Within HSE06, Sr(Hf)–Sr(Hf) in ferroelectric orthorhombic HfO2 (charge -1, spin 1/2, about C1 symmetry, nucleus: Hf with 7 O at 2.04 to 2.22 Å, 2.1 Å from the atom with the most spin) (remark: the electron may be partly the host's own) is found to have a ∫(ρ↑ − ρ↓) dV over the atom's Voronoi cell of -0.012 electrons, a s-orbital spin population in the atom's PAW sphere of -0.001 electrons and an integrated d spin density inside the atomic PAW sphere of -0.012 electrons.